Calculated properties

tetragonal Ba1 O12 Sr3 Zr4 (100) in I4mm was studied in r2SCAN+rVV10 (remark: from the mean of two faces 1.4 eV apart; the crystal distorts in a learned potential), where its semi-local DFT electron affinity (EA) equals 1.13 eV and its IE (semilocal DFT) equals 4.94 eV. Within r2SCAN, beta-erbium disilicate (110) (remark: 4f levels left out) is found to have a semi-local DFT electron affinity (EA) of 1.86 eV and an IE (semilocal DFT) of 7.30 eV. orthorhombic Ba2 Br2 O1 (010) in Ibam was studied in r2SCAN, where its semi-local DFT electron affinity (EA) equals 1.64 eV and its IE (semilocal DFT) equals 5.38 eV. Within r2SCAN+rVV10, triclinic In5 Sb3 Sn1 Te1 (2-10) in P1 is found to have a semi-local DFT electron affinity (EA) of 4.36 eV and an IE (semilocal DFT) of 4.64 eV.